Simulation summary

R$\bar{3}$m KLuS$_{2}$(10$\bar{1}$4)/P$\bar{4}$m2 Ga$_{2}$AsP(100) [zincblende (110)] junction
functional: r²SCAN+rVV10 with HSE06 band edges
valence-band offset (KLuS$_{2}$ minus Ga$_{2}$AsP): -1.19 eV
conduction-band offset (KLuS$_{2}$ minus Ga$_{2}$AsP): 0.33 eV

largely disordered BaIr/Al$_{2}$O$_{3}$ interface, with 4.5 interfacial O atoms per nm²
functional: r²SCAN
remark: a learned potential made the glass
work function of the separated electrode: 2.573 eV

F$\bar{4}$3m AlAs(111)A/F$\bar{4}$3m GaAs(111)B junction, coincidence cell 3
functional: r²SCAN+rVV10 with dielectric-dependent hybrid r²SCAN band edges
remark: not checked against measurements
valence-band offset (AlAs minus GaAs): -0.68 eV
conduction-band offset (AlAs minus GaAs): 0.21 eV
experiment: the interface of AlAs with GaAs: valence band offset 0.53 eV (GaAs's edge is the higher, difference of averaged experimental offsets); the interface of GaAs with AlAs: conduction band offset 0.29 eV (AlAs's edge is the higher, 300 K)

Cd$_{0.4375}$Mg$_{0.5625}$Se$_{0.25}$Te$_{0.75}$/Hg$_{0.25}$Cd$_{0.75}$Se$_{0.25}$Te$_{0.75}$ heterostructure, (001) orientation, at the in-plane lattice constant of MgTe
functional: HSE06 + spin-orbit coupling
conduction-band offset (Hg$_{0.25}$Cd$_{0.75}$Se$_{0.25}$Te$_{0.75}$ minus Cd$_{0.4375}$Mg$_{0.5625}$Se$_{0.25}$Te$_{0.75}$): -0.807 eV
valence-band offset (Cd$_{0.4375}$Mg$_{0.5625}$Se$_{0.25}$Te$_{0.75}$ minus Hg$_{0.25}$Cd$_{0.75}$Se$_{0.25}$Te$_{0.75}$): -0.435 eV
theoretical band gap E$_{g}$ of Cd$_{0.4375}$Mg$_{0.5625}$Se$_{0.25}$Te$_{0.75}$: 1.949 eV
theoretical band gap E$_{g}$ of Hg$_{0.25}$Cd$_{0.75}$Se$_{0.25}$Te$_{0.75}$: 0.706 eV

I4/mmm Hf3Te2(001) on Fm-3m MgO(100)
functional: r²SCAN+rVV10
remark: this method failed a lab check: work of separation
work of separation (WoS): 0.36 J/m^2

Y$_{0.7}$Ga$_{0.3}$O$_{1.5}$ on an InAs substrate
functional: r²SCAN
remark: a learned potential made the glass; this method failed its lab check
dielectric layer mass density: 4.921 g/cm^3
ε$_{inf}$ (insulator): 3.630

F-43m InSb(110) on Amm2 BaTiO3(010)
functional: r²SCAN+rVV10
work of separation (WoS): 0.60 J/m^2
shortest distance across the interface: 2.14 angstrom
interface dipole barrier: 0.65 eV

La3In on InP(110)
functional: r²SCAN
areal energy density of the interface: -2.29 J/m^2